First-principles data

[GGA-PBEsol] titanium-doped HfO2 in the polar Pca2_1 phase, Ti on 12.5% of cation sites, clamped to the polar phase's (001) plane at -2% biaxial strain, in its own lowest orientation, one quasi-random Hf28Ti4O64 cell (remark: not checked against measurements): energy relative to the polar orthorhombic Pca2_1 film = -18.8 meV per formula unit
[r2SCAN+rVV10] vacancy-compensated Ba-doped Hf0.5Zr0.5O2 (monoclinic, P21/c) with 6.25% Ba on cation sites and 3.12% vacancies on O sites, clamped to the polar phase's (111) plane at 0% biaxial strain, in its own lowest orientation, one quasi-random Hf15Zr15Ba2O62 cell (remark: not checked against measurements): energy relative to the polar orthorhombic Pca2_1 film = 70.1 meV per formula unit
[r²SCAN] Y-doped, O-deficient tetragonal HfO2 (P42/nmc) with Y on 6.25% of cation sites and compensating vacancies on 1.56% of O sites, clamped to the polar phase's (111) plane at -3% biaxial strain, in its own lowest orientation, one quasi-random Hf30Y2O63 cell (remark: the same calculation in r2SCAN+rVV10 missed its lab check; the tetragonal cell is distorted, and is tetragonal only on average): energy relative to the polar orthorhombic Pca2_1 film = -28.0 meV per formula unit
[DFT-LDA] La-doped polar orthorhombic ZrO2 (Pca2₁) with La on 6.25% of cation sites and charge-compensating vacancies on 1.56% of O sites, clamped to the polar phase's (111) plane at +2% biaxial strain, in its own lowest orientation, one quasi-random Zr30La2O63 cell (remark: not checked against measurements): energy relative to the polar orthorhombic Pca2_1 film = 0.0 meV per formula unit
[r²SCAN] titanium-doped ZrO2, antipolar orthorhombic phase (Pbca), dopant concentration 12.5% of cation sites, clamped to the polar phase's (111) plane at +2% biaxial strain, in its own lowest orientation, one quasi-random Zr28Ti4O64 cell (remark: not checked against measurements; the polar phase is strongly distorted): energy relative to the polar orthorhombic Pca2_1 film = 38.1 meV per formula unit
[GGA-PBEsol] Hf0.5Zr0.5O2, tetragonal, S.G. P42/nmc, clamped to the polar phase's (101) plane at -3% biaxial strain, in its own lowest orientation, one quasi-random Hf16Zr16O64 cell (remark: the same calculation in r2SCAN+rVV10 missed its lab check): energy relative to the polar orthorhombic Pca2_1 film = 42.5 meV per formula unit
[GGA-PBEsol] Zn-doped polar orthorhombic Hf0.5Zr0.5O2 (Pca2₁) with Zn on 3.12% of cation sites and charge-compensating vacancies on 1.56% of O sites, clamped to the polar phase's (001) plane at -2% biaxial strain, in its own lowest orientation, one quasi-random Zr16Hf15ZnO63 cell (remark: not checked against measurements): energy relative to the polar orthorhombic Pca2_1 film = -23.4 meV per formula unit
[r2SCAN+rVV10] N-doped tetragonal (P42/nmc) HfO2 with N on 3.12% of anion sites and charge-compensating O vacancies on 1.56% of O sites, clamped to the polar phase's (111) plane at -2% biaxial strain, in its own lowest orientation, Hf32O61N2 cell (remark: this method missed its lab check; the tetragonal cell is distorted, and is tetragonal only on average): energy relative to the polar orthorhombic Pca2_1 film = 27.9 meV per formula unit